Simulation summary

With LDA on r2SCAN+rVV10 geometries, we obtain for a freestanding (101)-oriented tetragonal ZrO₂ (P42/nmc) thin film with a thickness of 6 cation layers (3.6 × 3.6 × 5.2 Å cell setting, bare surfaces, 2 Zr replaced by Nd in the topmost cation layer and 1 O removed from the slab per 45 Å² cell) (remark: the same calculation in r2SCAN+rVV10 missed its lab check; the doped film is only metastable with the dopants in the middle; includes a rearrangement of a face with the dopants in the middle) a neodymium segregation energy relative to the mid-slab position, negative values favorable of -0.793 eV per Nd.